Simulation summary

crystal, symmetry, case, theory, remark, ionization potential [eV]
monoclinic InGa3N3As, "Cm, no. 8", "(010) surface plane, slab thickness = 7.0 Å", optB88-vdW, -, 5.33
rhombohedral KBiSeTe, "R3m, no. 160", "(11-20) surface plane, slab thickness = 8.7 Å", DFT (LDA), -, 4.70
orthorhombic CaPb2Te3, "Immm, no. 71", "(010) surface plane, slab thickness = 12.8 Å", hybrid DFT (HSE06), -, 4.80
CeSiO4, I41/amd, "(110) surface, 4.9 Å film", HSEsol, -, 8.39
SrS2O6, R3, "sheet, 2 layers", r2SCAN+D3(BJ), -, 8.31
monoclinic Ga2AlP2Sb, "Cm, no. 8", "(010) surface plane, slab thickness = 4.0 Å", TASK, -, 5.67
stannite Cu2CdGeS4, -, "(100) surface plane, slab thickness = 10.9 Å", DFT (PBEsol), -, 5.89
orthorhombic YTaN2O, "Pmc21, no. 26", "(010) surface plane, slab thickness = 12.2 Å", AM05, -, 4.91
monoclinic Sr2SnO2S2, "C2/m, no. 12", "(010) surface plane, slab thickness = 3.8 Å", r2SCAN+D3(BJ), -, 6.61
orthorhombic SmScO3, "Pnma, no. 62", "(100) surface plane, slab thickness = 5.7 Å", HISS, -, 7.19
SnBiSbTe4, -, atomically thin sheet, rVV10, -, 5.12
Al2PAs, Pca21, "(100) surface, 3.4 Å film", DFT (r2SCAN), -, 5.94
tetragonal MgZnTe2, "I-42d, no. 122", "(110) surface plane, slab thickness = 6.7 Å", DFT (PBEsol), -, 5.48
trigonal CsKNa2Te2, "P-3m1, no. 164", "(10-10) surface plane, slab thickness = 13.9 Å", sX-LDA, -, 4.39
tetragonal Al2GeSe, "I-42d, no. 122", "(110) surface plane, slab thickness = 4.1 Å", DFT (PBEsol), -, 5.23
monoclinic MgCdSeTe, "Cc, no. 9", "(010) surface plane, slab thickness = 4.4 Å", DFT (LDA), -, 6.04
trigonal Sn2TeS6, "P-31m, no. 162", "atomically thin sheet, 4 monolayers", r2SCAN+D3(BJ), doubtful: the cell may not be fully relaxed, 6.10
CoTeI, C2/m, "sheet, 3 layers", TM, -, 4.81
Ca2PbBr6, -, atomically thin sheet, hybrid DFT (HSE06), -, 7.71
hexagonal CaCuAs, "P-6m2, no. 187", "(11-20) surface plane, slab thickness = 4.1 Å", DFT (LDA), -, 3.63
monoclinic Ga4AlAsSb4, "Cm, no. 8", "(010) surface plane, slab thickness = 4.3 Å", DFT (PBEsol), -, 4.96
monoclinic Lu2Ge2O7, "C2/m, no. 12", "(110) surface plane, slab thickness = 16.1 Å", r2SCAN+D3(BJ), -, 7.09
tetragonal Ga3NP2, "I-4m2, no. 119", "(100) surface plane, slab thickness = 5.5 Å", hybrid DFT (HSE06), -, 5.46
TiS3, -, "neutral antisite S on the Ti sublattice (S_Ti) in a sheet, 32-atom supercell", DFT (r2SCAN), doubtful, 5.21
rhombohedral La2NiZnO6, "R-3, no. 148", "(11-20) surface plane, slab thickness = 5.5 Å", DFT (LDA), -, 6.27
Rb2SrSn2Se4, C2/m, "(010) surface, 8.4 Å film", DFT (LDA), -, 4.00
InAl2AsSb2, Imm2, "(010) surface, 19.4 Å film", TASK, -, 5.13
monoclinic ScBN2, "C2/m, no. 12", "(001) surface plane, slab thickness = 4.9 Å", DFT (r2SCAN), -, 4.61
LaTlI, -, sheet, r2SCAN+D3(BJ)-ATM, -, 4.13
tetragonal Al2SbBi, "I-42d, no. 122", "(110) surface plane, slab thickness = 4.4 Å", hybrid DFT (HSE06), -, 5.26
orthorhombic MgCd2S3, "Cmc21, no. 36", "(100) surface plane, slab thickness = 12.2 Å", HSEsol+SOC, -, 6.97
tetragonal Sr2Zr2Sb2OF2, "I4/mmm, no. 139", "(100) surface plane, slab thickness = 4.3 Å", hybrid DFT (HSE06), -, 3.27